Computed values

At the r²SCAN+rVV10 level, ZnInAsTe (R3m) (at 600 K) shows a Λ_median of heat-carrying phonons of 88 nm, a κ-weighted median phonon speed of 2.1 km/s and a median phonon lifetime (heat-carrying modes) of 44 ps.

At the DFT (r2SCAN) level, Sc3SnS6 (R-3) shows an rms vibrational amplitude of scandium along a single axis at T = 0 K of 0.048 Å, an rms vibrational amplitude of tin along a single axis at T = 0 K of 0.039 Å and an rms vibrational amplitude of sulfur along a single axis at T = 0 K of 0.053 Å.

According to HSE06+SOC, In2SnTe (I-42d) has an intrinsic Seebeck coefficient at room temperature of -256 uV/K, an intrinsic Seebeck coefficient at 600 K of -140 uV/K and an intrinsic Seebeck coefficient at 900 K of -109 uV/K.

According to r²SCAN+SOC, conduction electrons in BaS3 (P21212) has a (PF/τ)_max (900 K, abs(S) ≥ 100 μV/K) of 27 ×10¹⁰ W/(m K² s).

According to r²SCAN+rVV10, CsMg(NH)(NH2) (Pnma) has a distance to the convex hull of 0.0 meV per atom, a cohesive energy of 3.35 eV atom⁻¹ and a density ρ of 3.32 g/cm^3.

According to r²SCAN+U, VO2 (C2/m) (at 600 K) has a 50% quantile of the κ_L-weighted phonon frequency distribution for a 100 nm grain size of 136 cm-1 and a 90% quantile of the κ_L-weighted phonon frequency distribution for a 100 nm grain size of 351 cm-1.

At the DFT (r2SCAN) level, La2Rh4GaGe3 (P-4m2) shows a ħω_p,a of 4.3 eV and a c-axis plasma frequency of 2.1 eV.

According to DFT (r2SCAN), HoNi4B (P6/mmm) has an ω_p of 3.7 eV, a square root of the mean-square Fermi velocity of 0.42 ×10⁶ m/s, a total density of states at E_F (spin up + spin down) of 0.36 per eV per atom, an electron-phonon coupling strength of 0.23, a transport electron-phonon coupling constant of 0.23 and a phonon energy ħω where cumulative λ_tr(ω) reaches λ_tr/2 of 16 meV.

According to r²SCAN+rVV10, AgTe3 (Im-3m) has a scattering efficiency of the strongest Raman-active phonon of 0 ×10⁻⁹ per cm per sr and a Raman efficiency summed over all modes of 0 ×10⁻⁹ per cm per sr.

According to HSE06+SOC, electrons in wurtzite InSb (P63mc) has a maximum S²σ/τ at room temperature of 1.1 ×10¹⁰ W/(m K² s), a maximum S²σ/τ at 600 K of 4.5 ×10¹⁰ W/(m K² s) and a maximum S²σ/τ at 900 K of 11 ×10¹⁰ W/(m K² s).

According to DFT (r2SCAN), Ga3O3(PO4) (R3m) (at 300 K) has a lattice thermal conductivity κ_L of 6.3 W/mK, a monoisotopic lattice thermal conductivity of 6.3 W/mK, a lattice thermal conductivity κ_L for 100 nm grains of 4.3 W/mK, a phononic thermal diffusivity of 2.4 mm²/s, an isochoric heat capacity Cv of 2.57 MJ/(m³ K) and a C_v-weighted anharmonic phonon linewidth as % of frequency of 2.1.

At the r²SCAN and HSE06 level, MnGa2TeS3 (P1) (remark: signs depend on the cell's orientation) shows a piezoelectric strain tensor component d21 of 0.1 pC/N, a piezoelectric strain tensor component d22 of -1.4 pC/N, a piezoelectric strain tensor component d23 of 0.8 pC/N, a piezoelectric strain tensor component d24 of -0.1 pC/N, a piezoelectric strain tensor component d25 of 1.5 pC/N and a piezoelectric strain tensor component d26 of -1.5 pC/N.

According to DFT (r2SCAN), cherepanovite (RhAs) has a ħω_p,a of 2.5 eV, a plasma energy ħω_p in the b direction of 3.3 eV and a c-axis plasma frequency of 3.6 eV.

At the r²SCAN+U and HSE06 level, Mg6FeO8 (Fm-3m) shows an electronic dielectric constant of 3.42, a lattice contribution to the permittivity ε_latt of 5.20, a RI of 1.85, a linear birefringence of 0.000, a sub-gap reflectivity R of 0.089 and an electronic polarisability of 15.5 Å³ per formula unit.

At the r²SCAN+SOC level, positive charge carriers (holes) in Y2Ti2O7 (C2/m) shows a maximum S²σ/τ at room temperature of 14 ×10¹⁰ W/(m K² s), a maximum S²σ/τ at 600 K of 25 ×10¹⁰ W/(m K² s) and a maximum S²σ/τ at 900 K of 29 ×10¹⁰ W/(m K² s).

According to DFT (r2SCAN), pyrite-type MgF2 has a distance to the convex hull of 57 meV per atom, a cohesive energy of 4.93 eV atom⁻¹ and a density ρ of 3.44 g/cm^3. As measured, MgF2 (P42/mnm) has a cohesive energy of 4.91 eV per atom (heats of formation). As measured, MgF2 (sellaite, P42/mnm) has a density of 3.15 g/cm³ (298 K).